Simulation summary

the FeB-type YNi(010) surface in Pnma, orthorhombic (film 8.1 angstroms in thickness) was studied in PBEsol, where its electron work function equals 3.47 eV.
The (110) surface of ZrTi2N3 in I4/mmm (6.6 Å film) was studied in PBE, where its electron work function equals 2.62 eV.
Experiment gives SrB6 (Pm-3m) a work function of 2.7 eV (effective Richardson value, thermionic emission). the strontium hexaboride(110) surface in Pm-3m, cubic (film 14.8 angstroms in thickness) was studied in PBEsol+D3, where its electron work function equals 4.83 eV.
the SrAlSi(11-20) surface in P-6m2, hexagonal (film 10.6 angstroms in thickness) was studied in r2SCAN, where its electron work function equals 3.68 eV.
the TiGeSi(110) surface in F222, orthorhombic (film 8.4 angstroms in thickness) was studied in LDA, where its electron work function equals 4.25 eV.
Within PW91, the Mn2NiAg(110) surface in P4/mmm, tetragonal (film 8.1 angstroms in thickness) is found to have an electron work function of 4.03 eV.
A sheet of Pb3CSe in P3m1 (1 layer) was studied in rev-vdW-DF2 (remark: doubtful), where its electron work function equals 3.69 eV.
Within LDA, the (001) surface of FeTeS in P21/c (8.9 Å film) (remark: doubtful) is found to have an electron work function of 4.87 eV.